DFT results

Task: estimate the HSEsol result for the (0001) surface of MoZn3 (P63/mmc) (11.1 Å film) (remark: doubtful: it includes the strain energy of another functional's geometry).
Answer: surface energy per unit area 2.12 J m-2

Q: What does r2SCAN+rVV10 give for the Zr-Ir-Co compound ZrIr$_2$Co (C2/m, monoclinic)?
A: The average volume per atom is 14.5 Å3/atom.

Task: estimate the MACE-MPA-0 (machine-learned potential) result for Al$_5$P$_2$AsSb$_2$ (R3m, rhombohedral).
Answer: stiffness matrix element C44 28.20 GPa, ν (Hill average) 0.316, empirical Vickers hardness estimate 4.571 GPa, longitudinal sound velocity v$_l$ (polycrystalline) 5.668 km/s, transverse acoustic velocity v$_T$ in polycrystalline form 2.940 km/s and Debye temperature derived from elastic moduli 337.6 K

Task: estimate the PET-OMat-S+D3(BJ) (machine-learned potential) result for Ge substituting for S (site 2 of 3) in ZrS3 (P21/m) (1 in 24).
Answer: ΔE$_{sub}$ 1.79 eV